* rhombohedral zirconium vanadium tungsten carbide ZrVWC2 [R3m]: DFT (PBE) density of states within about 0.2 eV of the Fermi energy 0.331 states/eV per atom
* AlB2-type NbB2, +1% [1-100] uniaxial strain: SCAN density of states within about 0.2 eV of the Fermi energy 0.331 states/eV per atom, avg. Fermi velocity vF 8.365 10⁵ m/s, strain energy 1.601 meV/atom, applied uniaxial stress (σ > 0 for tension) 5.262 GPa
* hexagonal tantalum vanadium nitride TaVN2 [P-6m2], +1.2% (10-10) biaxial strain: DFT (PBE) (remark: doubtful) density of states within about 0.2 eV of the Fermi energy 0.081 states/eV per atom
* monoclinic iron tantalum telluride FeTaTe4 [P2/m]: LAK density of states within about 0.2 eV of the Fermi energy 0.520 states/eV per atom, spin polarization P close to the Fermi level 13.00 %, largest single-site spin moment (m_max) 2.786 μ_B
* rutile VO2: PBE+U density of states within about 0.2 eV of the Fermi energy 0.597 states/eV per atom, spin polarization P close to the Fermi level 100 %, largest single-site spin moment (m_max) 1.175 μ_B
* orthorhombic PdNi2 intermetallic [Immm]: DFT (PBE) density of states within about 0.2 eV of the Fermi energy 1.592 states/eV per atom, avg. Fermi velocity vF 2.489 10⁵ m/s, spin polarization P close to the Fermi level -82.26 %, largest single-site spin moment (m_max) 0.744 μ_B
* tetragonal Cu [I4/mmm]: r2SCAN meta-GGA density of states within about 0.2 eV of the Fermi energy 0.296 states/eV per atom, avg. Fermi velocity vF 11.36 10⁵ m/s
* theta-TaN [P-6m2], -2% (0001) biaxial strain: DFT (PBE) density of states within about 0.2 eV of the Fermi energy 0.030 states/eV per atom, strain energy 22.60 meV/atom, mean in-plane normal stress in the tension-positive convention -17.39 GPa
* tetragonal lanthanum iron platinum germanide LaFePtGe2 [I-4m2], +3% (001) biaxial strain: DFT (PBEsol) density of states within about 0.2 eV of the Fermi energy 0.785 states/eV per atom, spin polarization P close to the Fermi level -37.00 %, largest single-site spin moment (m_max) 2.323 μ_B
* Fe2SbPSe6, atomically thin sheet: revPBE density of states within about 0.2 eV of the Fermi energy 0.828 states/eV per atom, spin polarization P close to the Fermi level -76.80 %, largest single-site spin moment (m_max) 0.772 μ_B
* hexagonal molybdenum rhenium sulfide MoReS4 [P-6m2], at 2 GPa: rev-vdW-DF2 density of states within about 0.2 eV of the Fermi energy 0.563 states/eV per atom
* orthorhombic cadmium copper zinc oxide CdCu2ZnO4 [Pmm2]: DFT (PBEsol) density of states within about 0.2 eV of the Fermi energy 0.496 states/eV per atom, spin polarization P close to the Fermi level -67.31 %, largest single-site spin moment (m_max) 0.650 μ_B
* CoNiSn4 [R-3m]: WC density of states within about 0.2 eV of the Fermi energy 0.373 states/eV per atom
* Ag2InSn [P-6m2]: DFT-LDA density of states within about 0.2 eV of the Fermi energy 0.365 states/eV per atom
* tetragonal MnFeCo2 intermetallic [P4/mmm]: SCAN density of states within about 0.2 eV of the Fermi energy 0.394 states/eV per atom, avg. Fermi velocity vF 3.970 10⁵ m/s, spin polarization P close to the Fermi level 51.17 %, largest single-site spin moment (m_max) 3.265 μ_B
* monoclinic zirconium titanium silicide ZrTiSi2 [P21/m]: PBE+SOC density of states within about 0.2 eV of the Fermi energy 0.306 states/eV per atom
* tetragonal strontium niobium tin oxide Sr2NbSnO6 [P4/mmm]: DFT (PBE) (remark: doubtful) density of states within about 0.2 eV of the Fermi energy 0.278 states/eV per atom
* PbSi2CGe2 [P3m1]: rVV10 density of states within about 0.2 eV of the Fermi energy 0.260 states/eV per atom
* hexagonal Na6CSe [P-6m2]: AM05 density of states within about 0.2 eV of the Fermi energy 0.217 states/eV per atom
* rhombohedral CdGeP2 [R3m], +3% biaxial strain in (0001), no Poisson relaxation: DFT-LDA density of states within about 0.2 eV of the Fermi energy 0.260 states/eV per atom, strain energy 18.53 meV/atom, mean in-plane normal stress in the tension-positive convention 4.202 GPa
* tetragonal Hf2CN [P4/mmm], +1% (100) biaxial strain: DFT (PBE) density of states within about 0.2 eV of the Fermi energy 0.226 states/eV per atom, avg. Fermi velocity vF 8.863 10⁵ m/s, strain energy 4.113 meV/atom, mean in-plane normal stress in the tension-positive convention 5.482 GPa
* tetragonal Mn2FeCo intermetallic [P4mm], -0.75% (110) biaxial strain: DFT (PBE) density of states within about 0.2 eV of the Fermi energy 0.970 states/eV per atom, avg. Fermi velocity vF 1.882 10⁵ m/s, spin polarization P close to the Fermi level 55.62 %, largest single-site spin moment (m_max) 2.568 μ_B, strain energy 1.614 meV/atom, mean in-plane normal stress in the tension-positive convention -2.823 GPa
* RuPdNi2Si4 [Pm]: r2SCAN meta-GGA density of states within about 0.2 eV of the Fermi energy 0.225 states/eV per atom
* monoclinic hafnium titanium vanadium nitride HfTiV2N4 [P2/m], +3% biaxial strain in (001), no Poisson relaxation: DFT (PBE) density of states within about 0.2 eV of the Fermi energy 0.574 states/eV per atom